DFT results

formula, symmetry, system, theory, result, lab value
GdTa3C4, "R-3m, rhombohedral", -, DFT-r2SCAN, density 12.76 g/cm3; signed distance to the hull of all other phases (positive above) -8 meV/atom; cohesive energy 7.92 eV/atom; D(E_F) 0.23 per eV per atom, -
Ba2Fe2OSe2F2, "I4/mmm, tetragonal", -, DFT-r2SCAN, density 5.78 g/cm3, -
NdFe2SiC, "Cmcm, orthorhombic", NSP calculation, DFT-PBE, density 7.08 g/cm3; D(E_F) 0.86 per eV per atom, -
SrAuP, P63/mmc, -, r2SCAN+rVV10, density 7.67 g/cm3; signed distance to the hull of all other phases (positive above) -111 meV/atom; cohesive energy 4.15 eV/atom; D(E_F) 0.05 per eV per atom, -
LiNiCr3S6, R3, -, DFT-r2SCAN, density 3.88 g/cm3; cohesive energy 4.15 eV/atom, -
ThPtP, "P-6m2, hexagonal", -, DFT-PBEsol, density 12.80 g/cm3; D(E_F) 0.66 per eV per atom, -
TaIrBe, "Pnma, orthorhombic", -, DFT-PBEsol, density 16.10 g/cm3; D(E_F) 0.53 per eV per atom, -
Pt5InP, "P4/mmm, tetragonal", -, DFT-r2SCAN, density 16.87 g/cm3; signed distance to the hull of all other phases (positive above) -26 meV/atom; cohesive energy 5.39 eV/atom; D(E_F) 0.18 per eV per atom, -
Eu3PI3, "R-3c, rhombohedral", -, r2SCAN+rVV10, density 5.97 g/cm3; signed distance to the hull of all other phases (positive above) 66 meV/atom; cohesive energy 3.86 eV/atom, -
LiAlSi2O6, "I-4, tetragonal", -, r2SCAN+D4, density 2.58 g/cm3; signed distance to the hull of all other phases (positive above) 56 meV/atom, "LiAlSi2O6 (spodumene, C2/c): density 3.13 g/cm³"
BaAg3Al2, "P6/mmm, hexagonal", -, DFT-r2SCAN, density 6.52 g/cm3; cohesive energy 3.15 eV/atom; D(E_F) 0.59 per eV per atom, -
Li14Si3O13, "C2, monoclinic", -, DFT-r2SCAN, density 2.39 g/cm3; signed distance to the hull of all other phases (positive above) 33 meV/atom; cohesive energy 4.90 eV/atom, -
Na2MgSi, "P4/nmm, tetragonal", -, DFT-r2SCAN, density 1.97 g/cm3; cohesive energy 2.19 eV/atom, -
NaBF4, "F-43m, cubic", -, DFT-PBE, density 1.86 g/cm3; cohesive energy 4.78 eV/atom, "NaBF4 (orthorhombic, Cmcm): density 2.47 g/cm³"
half-Heusler ZrCoSb, -, -, DFT-r2SCAN, density 8.09 g/cm3; signed distance to the hull of all other phases (positive above) -222 meV/atom; cohesive energy 5.09 eV/atom, -
ZrCoPH, P4/nmm, -, DFT-r2SCAN, density 6.74 g/cm3; cohesive energy 4.91 eV/atom; D(E_F) 0.25 per eV per atom, -